DFT results

| Formula | Symmetry | Case | Method | Remark | Result |
|---|---|---|---|---|---|
| YSc3S6 | R-3 | - | r2SCAN+rVV10 | - | κ_lat along the a axis at 300 K from the phonon Boltzmann equation in r2SCAN 3.08 W/(m K); r2SCAN lattice thermal conductivity κL in the b direction at 300 K from the phonon Boltzmann equation 3.08 W/(m K); lattice thermal conductivity κL in the c direction at 300 K from the phonon BTE with the r2SCAN functional 3.47 W/(m K); cutoff MFP giving half of the total lattice thermal conductivity at 300 K by the BTE with the r2SCAN meta-GGA 68.5 nm; lattice contribution to the thermal conductivity at 300 K (directional average, single isotope per element, r2SCAN + BTE) 3.21 W/(m K); relative weight of four-phonon processes in the scattering of heat-conducting phonons at 300 K (r2SCAN Boltzmann transport) 6.5 % |
| AgGaGeO₄ | No. 161 | - | r2SCAN | without LO-TO splitting | top zone-centre optical mode 922 cm-1 |
| Zr₃Cu₂Zn | No. 227 | - | r2SCAN | - | net spin moment 0.00 μB/atom |
| thorium monoselenide (ThSe) | No. 129 | (001) facet | r2SCAN | - | surface energy per unit area 0.62 J/m2 |
| SrCaTi₂Ge₂O₁₀ | No. 4 | - | HSE06 | - | computed minimum direct band gap 4.65 eV |
| Rb₃BP₂ | No. 15 | - | r2SCAN | - | ΔHf -0.54 eV/atom |
| Ba₃TiTa₄O₁₅ | No. 7 | - | r2SCAN | - | computed minimum direct band gap 3.35 eV |
| Ca₂Zr₇O₁₆ | No. 148 | - | r2SCAN | - | crystal density 5.22 g/cm³; decomposition energy (negative if stable) -4 meV/atom; cohesive energy per atom 7.26 eV/atom |
| SrAg₂GeS₄(101) | No. 121 | - | r2SCAN | - | surface energy per unit area 0.45 J/m2 |
| PdPt₈ | No. 139 | - | r2SCAN | - | ΔHf -0.01 eV/atom |
| chalcopyrite-type zinc silicon phosphide(110) | - | - | r2SCAN+rVV10 | - | valence band maximum below the vacuum level 5.79 eV |
| half-Heusler ThPtSn | - | - | r2SCAN | - | net spin moment 0.00 μB/atom |
| La₂Sc₂O | No. 123 | - | r2SCAN+rVV10 | - | shear modulus 47 GPa; Young modulus 113 GPa |
| Zr₃GeN₂ | No. 194 | - | r2SCAN | - | atomic volume 14.5 Å³ per atom |
| Hg₂CdTe₂S | No. 44 | - | r2SCAN+rVV10 | - | atomic volume 31.4 Å³ per atom |
| Bi₂InS₄ | No. 166 | - | r2SCAN+rVV10, for the best-conducting or the mean polarisation | above a zero of ε1 at 0.44 eV that is too damped to count | Epl of the lowest plasmon mode (best-conducting or average polarization) 16.73 eV |
| NaSbTeO6 | P-31c | temperature: 300, mass of: Sb, mass: 74.9 | Boltzmann equation in r2SCAN, with Sb's mass set to 74.9 | - | relative coherence contribution to the lattice thermal conductivity at 300 K (BTE, r2SCAN, one element's mass changed) 2.54 %; four-phonon contribution to the total scattering rate of heat-carrying phonons at 300 K with one element's mass modified (BTE, r2SCAN) 12.4 %; κ-weighted median phonon MFP at 300 K with mass substitution on one element (Boltzmann transport, r2SCAN meta-GGA) 45.9 nm; a-axis lattice thermal conductivity κ_lat at 300 K with mass substitution on one element (r2SCAN, phonon BTE) 16.79 W/(m K); r2SCAN lattice thermal conductivity κ_lat in the b direction at 300 K from the Boltzmann transport equation with one element's mass altered 16.79 W/(m K); c-axis lattice thermal conductivity at 300 K from the Boltzmann transport equation in r2SCAN with the atomic mass of one element altered 1.83 W/(m K) |
| M'-yttrium tantalate | No. 13 | - | r2SCAN with the gap of HSE06, with independent particles | - | optical constant k of the film at 193 nm 0.24; 193 nm refractive index (RI) of the film 2.89 |
| Pt₅Cu₂Sn | No. 123 | - | r2SCAN | - | second-highest principal plasma energy divided by the highest 0.82; α_sol (flat surface) 38 %; daylight transmittance at a film thickness of 10 nm 20 %; localized surface plasmon resonance quality factor −ε1/ε2 at 633 nm 0.18; optical reflectance for 633 nm light 61 %; reflectivity difference ΔR between polarisations at λ = 633 nm 2 points |
| MnCo₆Al₅ | No. 65 | - | r2SCAN | - | computed bandgap energy 0.00 eV |
| Cu₂SiTe₃ | No. 9 | - | r2SCANh | - | net spin moment 0.00 μB/atom |
| Ho₄RhIn(511) | No. 216 | - | r2SCAN | - | surface energy per unit area 1.27 J/m2 |
| Ga2TeSe2 | I41md | - | r2SCAN | - | computed minimum direct band gap 2.18 eV |
| Li₅VSi₂O₈ | No. 5 | - | Boltzmann equation in r2SCAN+U | - | proportion of κ_lat due to intermode phonon tunnelling at 300 K (Boltzmann transport, r²SCAN+U) 9.13 %; average phonon linewidth-to-frequency ratio at 300 K from the Boltzmann transport equation with r2SCAN+U 2.59 % |